Computed values

Calculations on a neutral S vacancy (site 1 of 3) in Ge₇S₃Se₄ [Cm] (periodic cell with 42 atoms) with HISS yield a calculated widest gap near the Fermi level of 0.343 eV and a calculated gap between filled and empty levels of 0.343 eV.
Calculations on V₂OF₄ [C2/c] with r²SCAN (remark: doubtful) yield a hole mass (harmonic mean over directions) of 7.638 m_e.
With r²SCAN, we obtain for the (110) surface of MoFe2Al [Fm-3m] (6.1 Å film) (remark: not the ground state; doubtful) a magnetic moment of 0.8 μB/atom.
Calculations on a Nb atom occupying a vanadium lattice site (site 3 of 3) in Ba₂V₃O₉ [P2₁] (site fraction 1/6) with HSE yield a lattice constant a of 8.523 Å, a lattice constant b of 5.974 Å, a lattice constant c of 9.385 Å, a mean distance from the doped site to its nearest neighbour of 1.901 Å and a change in volume per atom of 2.698 %.
Calculations on Ca₂InGaN₂ [P4mm] with r²SCAN yield a volume of 17 Å³/atom.
With AM05, we obtain for CuNi2GeO6 [R3] (remark: doubtful: it includes the strain energy of another functional's geometry) a formation energy of -1.0 eV/atom.
With SCAN+rVV10, we obtain for TiRh₃In₂ [P4/mmm] a density of states within about 0.4 eV of the Fermi level of 0.495 states/eV per atom.
With N12, we obtain for a (100) film of PdNi4 (about 7 Å thick ({211} on the underlying cubic axes), with Pt for the outermost Ni) a magnetic moment of 0.5 μB/atom.
With GGA-PBEsol, we obtain for CsMgBi(100) surface [P4/nmm] (7.5 Å thin film) a calculated band gap of 0.4 eV.
Calculations on In₂BiS₄ [Imma] with DFT-LDA yield a density of states within about 0.4 eV of the Fermi level of 0.253 states/eV per atom.
Calculations on Co₂NiAgAl₄(100) surface [Cmmm] (12.1 Å thin film) with r²SCAN yield a work function of 4.0 eV.
With DFT-LDA, we obtain for TiPSe [Immm] (remark: doubtful: it includes the strain energy of another functional's geometry) a formation energy of -1.1 eV/atom.
With PET-OMAD-S (machine-learned potential), we obtain for Cd₂Zn₃SSe₄(100) surface [C2] (4.6 Å thin film) a surface energy of 0.6 J/m2.
Calculations on Sr2Ir2O7 [Fd-3m] with r²SCAN yield a lattice constant a of 10.43 Å.
Calculations on U2OsAl3 [P63/mmc] with mBEEF (remark: doubtful) yield a formation energy of -0.2 eV/atom.
With GGA-PBEsol, we obtain for BaAu2Sn [R-3m] an elastic Debye temperature of 152.4 K.